Simulation summary

According to SevenNet-l3i5 (machine-learned potential), a neutral missing palladium atom (V_{Pd}) in iron palladium (FePd) in R-3m, #166 (32-atom cell, Fe-rich) has a defect formation energy of 1.41 eV.

According to PBEsol, a neutral selenium-on-tungsten antisite (Se_{W}) in WMoSSe3 in P3m1, #156 (under -2% of biaxial strain in the (0001) plane, 24-atom cell, from the pure elements) (remark: doubtful: it includes the strain energy of another functional's geometry) has a defect formation energy of 5.86 eV.

According to MACE-MPA-0+D3(BJ) (machine-learned potential), a neutral aluminum-on-gallium antisite (Al_{Ga}) in Sc2GaAlO6 in R3, #146 (40-atom cell, from the pure elements) has a defect formation energy of -2.79 eV.

At the r2SCAN+rVV10 level, a neutral missing sulfur atom (V_{S}) (site 3 of 3) in MoSTe in Cm, #8 (27-atom cell, from the pure elements) shows a defect formation energy of 3.66 eV.